Calculated properties

Q: What does PBE give for tetragonal strontium lead zirconium oxide Sr2PbZr3O9 (P4/mmm) (at 4 GPa)?
A: The directionally averaged hole effective mass (harmonic mean) is 1.574 m₀.

Task: estimate the SevenNet-l3i5 (machine-learned potential) result for tetragonal intermetallic TiNbCoAl5 (P4/mmm) (remark: without LO-TO splitting).
Answer: highest Γ-point phonon frequency 348 cm⁻¹